bilayer of MoSSe (Se-Mo-S from the bottom) on MoSSe (S-Mo-Se from the bottom) with its upper layer shifted 5/12 of the cell's long diagonal from AbA AbA stacking, at +2% biaxial strain, sites lettered from the bottom, anions in capitals, AbA BcB is at 1/3 | r²SCAN+rVV10 (remark: not checked against measurements) | energy relative to AbA BcB stacking: 8.34 meV per unit cell | interlayer spacing between the facing atomic planes: 3.331 Å | electrostatic potential step (vacuum above minus below): -27.4 mV